- OH adsorbed on bare AlN(10-10), coverage 1.08 per nm², intact: ωB97M-V//r²SCAN+rVV10 (remark: not checked against measurements) adsorption energy (negative if bound) -3.39 eV
- a free-standing (101) film of 6 cation layers cut from tetragonal (P42/nmc) HfO2, indexed on a 3.6 × 3.6 × 5.2 Å cell, 1×2 cell, bare, doped with 2 La for Hf and 1 O vacancy per 89 Å² cell, dopants in the second cation layer: PBEsol on r²SCAN+rVV10 geometries (remark: the same calculation in r2SCAN+rVV10 missed its lab check; the doped film is only metastable; the doped film is only metastable with the dopants in the middle) segregation energy from the film's middle (negative if favorable) -0.601 eV per La